Computed values

WC-type niobium nitride, geometry optimized at the r²SCAN level
functional: PBEsol
ballistic conductance per area (across the (0001) plane): 0.0985 ×10¹⁵ S/m²
ballistic conductance per area (across the (10-10) plane): 0.132 ×10¹⁵ S/m²
ballistic conductance per area (across the (11-20) plane): 0.132 ×10¹⁵ S/m²
ballistic conductance per area (across the (10-11) plane): 0.123 ×10¹⁵ S/m²